Q: What does GGA-PBEsol give for a film with its surfaces parallel to the (100) planes of lanthanum cobalt oxyphosphide (about 10 Å thick, with neodymium in place of the outermost lanthanum)?
A: The density of states within about 0.2 eV of the Fermi energy is 0.541 states/eV per atom, the DOS spin polarization near E_F is 44.63 % and the maximum local spin moment is 2.860 μ_B.

Task: estimate the r²SCAN result for tetragonal C2HfNTi2(110) surface (I4mm) (6.6 Å thick film).
Answer: density of states within about 0.2 eV of the Fermi energy 0.264 states/eV per atom

Task: estimate the rev-vdW-DF2 result for tetragonal Cu2Pt3 (P4/m).
Answer: density of states within about 0.2 eV of the Fermi energy 1.038 states/eV per atom

Task: estimate the HSE result for tetragonal Cu4Pd5(101) surface (I4/mmm) (10.1 Å thick film).
Answer: density of states within about 0.2 eV of the Fermi energy 0.391 states/eV per atom

Task: estimate the r²SCAN result for orthorhombic Au3In5Sn(100) surface (Imm2) (9.2 Å thick film) (remark: doubtful).
Answer: density of states within about 0.2 eV of the Fermi energy 0.393 states/eV per atom

Task: estimate the HSE result for tetragonal AlZn7(100) surface (I4/mmm) (9.7 Å thick film).
Answer: density of states within about 0.2 eV of the Fermi energy 0.306 states/eV per atom

Task: estimate the vdW-DF-cx result for rhombohedral La2Zn2Zr3(11-20) surface (R3m) (12.7 Å thick film).
Answer: density of states within about 0.2 eV of the Fermi energy 1.040 states/eV per atom

Task: estimate the r2SCAN+rVV10 result for delta′-dititanium nitride.
Answer: density of states within about 0.2 eV of the Fermi energy 0.415 states/eV per atom

Task: estimate the HSE result for a sheet of CoTe (P4/nmm) (2 layers).
Answer: density of states within about 0.2 eV of the Fermi energy 0.746 states/eV per atom

Task: estimate the optPBE-vdW result for the (110) surface of NbFeIrAl (F-43m) (4.3 Å film).
Answer: density of states within about 0.2 eV of the Fermi energy 1.041 states/eV per atom, DOS spin polarization near E_F -12.45 % and maximum local spin moment 1.718 μ_B

Q: What does DFT-LDA give for the (001) surface of Sc4FeTe (C2/c) (10.1 Å film)?
A: The density of states within about 0.2 eV of the Fermi energy is 1.068 states/eV per atom.

Task: estimate the MS-B86bl result for orthorhombic Ca2GaSi(010) surface (Amm2) (13.2 Å thick film).
Answer: density of states within about 0.2 eV of the Fermi energy 0.419 states/eV per atom

Task: estimate the WC result for orthorhombic Mo3Nb2Ta(010) surface (Amm2) (9.6 Å thick film).
Answer: density of states within about 0.2 eV of the Fermi energy 1.057 states/eV per atom

Task: estimate the r2SCAN+D3(BJ)-ATM+SOC result for D024 Pt3Ti(0001) surface (P6_3/mmc) (11.2 Å thick film).
Answer: density of states within about 0.2 eV of the Fermi energy 0.553 states/eV per atom

Task: estimate the HSE result for tetragonal AlAu2BaGa(100) surface (P4/nmm) (9.2 Å thick film).
Answer: density of states within about 0.2 eV of the Fermi energy 0.554 states/eV per atom

Task: estimate the MS0 result for monoclinic Ir2SnSr2(100) surface (C2/c) (9.9 Å thick film).
Answer: density of states within about 0.2 eV of the Fermi energy 0.845 states/eV per atom

Task: estimate the r2SCAN+SOC result for the (100) surface of Zr2Sn (Pnma) (5.9 Å film).
Answer: density of states within about 0.2 eV of the Fermi energy 1.064 states/eV per atom

Task: estimate the vdW-DF3-opt1 result for the (101) surface of Cu2SiSe4 (I-42m) (18.9 Å film).
Answer: density of states within about 0.2 eV of the Fermi energy 0.747 states/eV per atom

Task: estimate the GGA-PBEsol result for tetragonal Ag4CoSc5 (P4/mmm).
Answer: density of states within about 0.2 eV of the Fermi energy 0.861 states/eV per atom, DOS spin polarization near E_F -1.96 %, Hill-averaged shear modulus G_H 34.03 GPa, E_VRH 91.35 GPa, elastic tensor component C11 133.8 GPa and elastic tensor component C12 67.15 GPa

Q: What does HSE give for hexagonal Co3Mn(11-20) surface (P-6m2) (4.9 Å thick film)?
A: The density of states within about 0.2 eV of the Fermi energy is 0.187 states/eV per atom and the DOS spin polarization near E_F is 45.28 %.

Q: What does r²SCAN give for the (001) surface of Au2Al (I41/amd) (11.4 Å film)?
A: The density of states within about 0.2 eV of the Fermi energy is 0.273 states/eV per atom.

Q: What does MS1 give for tetragonal PPt3Y(100) surface (I4mm) (4.0 Å thick film)?
A: The density of states within about 0.2 eV of the Fermi energy is 0.442 states/eV per atom.

Q: What does HSE give for the (110) surface of Hf2TiNi (P4/mmm) (11.0 Å film)?
A: The density of states within about 0.2 eV of the Fermi energy is 0.829 states/eV per atom.

Task: estimate the HSE result for tetragonal CuHfPt2(100) surface (I4/mmm) (4.0 Å thick film) (remark: doubtful).
Answer: density of states within about 0.2 eV of the Fermi energy 0.535 states/eV per atom

Q: What does PBEsol+SOC give for tetragonal CoFePt2 (I4/mmm)?
A: The density of states within about 0.2 eV of the Fermi energy is 0.757 states/eV per atom, the maximum local spin moment is 2.931 μ_B and the maximum absolute site-resolved orbital moment m_orb is 0.084 μ_B.

Task: estimate the BEEF-vdW result for tetragonal Al2CuIrRu2 (P4/mmm).
Answer: density of states within about 0.2 eV of the Fermi energy 1.049 states/eV per atom, Hill-averaged shear modulus G_H 104.4 GPa, E_VRH 267.6 GPa, elastic tensor component C11 306.5 GPa, elastic tensor component C12 157.2 GPa and elastic tensor component C13 156.8 GPa

Q: What does GGA-PBEsol give for tetragonal InV2(110) surface (I4/mmm) (8.9 Å thick film)?
A: The density of states within about 0.2 eV of the Fermi energy is 1.056 states/eV per atom.

Q: What does GGA-PBEsol give for orthorhombic Ag3Pd(100) surface (Pmmn) (9.3 Å thick film)?
A: The density of states within about 0.2 eV of the Fermi energy is 0.322 states/eV per atom.

Task: estimate the DFT-LDA result for TiSn2S6 (R-3) (remark: doubtful: it relaxed to a cell whose proportions differ from the given one's by over 8%).
Answer: density of states within about 0.2 eV of the Fermi energy 0.242 states/eV per atom

Q: What does TM give for a (110) film of HfCu2In (about 9 Å thick)?
A: The density of states within about 0.2 eV of the Fermi energy is 0.458 states/eV per atom.

Q: What does r²SCAN give for a (110) film of Pt2Ag3 (about 9 Å thick ({210} on the underlying cubic axes), with Li for the outermost Ag)?
A: The density of states within about 0.2 eV of the Fermi energy is 0.544 states/eV per atom.

Task: estimate the HSE result for MnFe (P-6m2).
Answer: density of states within about 0.2 eV of the Fermi energy 0.845 states/eV per atom and Fermi velocity averaged over the Fermi surface 4.790 10⁵ m/s